DFT-LDA gives S₃SeTe₅Y₆ (Cm) (remark: doubtful: it includes the strain energy of another functional's geometry) a mixing enthalpy with respect to R3m Y₂SSe₂ and R3m Y₂STe₂ of 10.86 meV per atom.